Computed values

Within DFT-r2SCAN, the neutral point defect Vac_Nb in tetragonal Ti2NbSi2 (space group P4/mbm, No. 127) (30-site supercell, all Δμ = 0 relative to the elemental phases) is found to have a formation energy of 3.66 eV.

The neutral point defect Vac_Cd (site 2 of 2) in orthorhombic Cd3S2Se (space group Immm, No. 71) (30-site supercell, all Δμ = 0 relative to the elemental phases) was studied in SevenNet-0 (machine-learned potential), where its formation energy equals 1.59 eV.

The neutral point defect Vac_Sb in rhombohedral Cs3Rb2CuSb2 (space group R-3m, No. 166) (32-site supercell, all Δμ = 0 relative to the elemental phases) was studied in DFT-PBEsol, where its formation energy equals 3.43 eV.

Within DFT-r2SCAN, a neutral Se vacancy in Tl5Se2I (space group I4/mcm) (32-atom cell, from the pure elements) is found to have a formation energy of 2.50 eV.

A neutral La interstitial in LaPd3In2 (space group P63/mmc) (36-atom cell, from the pure elements) was studied in DFT-PBEsol (remark: doubtful), where its formation energy equals 2.13 eV.

The neutral point defect O_i in FeVO4-IV (24-site supercell, all Δμ = 0 relative to the elemental phases) was studied in r2SCAN+rVV10 (remark: not the ground state; doubtful: it includes the strain energy of another functional's geometry), where its formation energy equals 2.35 eV.

Within MACE-MPA-0 (machine-learned potential), a neutral S vacancy (site 4 of 4) in HgZn7S4Te4 (space group P3m1) (48-atom cell, from the pure elements) is found to have a formation energy of 3.43 eV.

Within rVV10, a neutral Se vacancy (site 1 of 3) in Hf2Sn2S5Se3 (space group Pm) (24-atom cell, from the pure elements) is found to have a formation energy of 1.06 eV.